{"compound": "hexagonal B4HfTa", "space_group": "P6/mmm, hexagonal", "method": "r²SCAN", "net magnetic moment μ [μB/atom]": 0.00}
{"compound": "triclinic Bi10O39Ti12", "space_group": "P1, triclinic", "method": "r²SCANh", "net magnetic moment μ [μB/atom]": 0.00}
{"compound": "LiBe2GaSe4", "space_group": "I-42m", "method": "r²SCAN+rVV10", "net magnetic moment μ [μB/atom]": 0.00}
{"compound": "tetragonal C2Sc2Zn", "space_group": "I4/mmm, tetragonal", "method": "r²SCAN", "net magnetic moment μ [μB/atom]": 0.00}
{"compound": "CuTcO4", "space_group": "I-4", "method": "r²SCAN+U", "net magnetic moment μ [μB/atom]": 0.00}
{"compound": "rhombohedral Cs4Sb2Zn", "space_group": "R-3m, rhombohedral", "method": "r²SCAN+rVV10", "net magnetic moment μ [μB/atom]": 0.00}
{"compound": "B6C", "space_group": "R-3m", "method": "r²SCAN", "net magnetic moment μ [μB/atom]": 0.00}
{"compound": "rhombohedral Co5Pt", "space_group": "R-3m, rhombohedral", "method": "r²SCAN", "net magnetic moment μ [μB/atom]": 1.62}